Calculated properties

With r2SCAN+rVV10, we obtain for PdSe6Br2 (P-1) (at 300 K) a median free path (heat carriers) of 13 nm, a median speed (heat carriers) of 1.6 km/s and a median lifetime (heat carriers) of 7.5 ps.

Calculations on Sr3ZnPdO6 (R-3c) with r2SCAN yield a rms displacement along one axis at 298 K (Sr) of 0.076 Å, a rms displacement along one axis at 298 K (Zn) of 0.087 Å, a rms displacement along one axis at 298 K (Pd) of 0.057 Å and a rms displacement along one axis at 298 K (O) of 0.090 Å.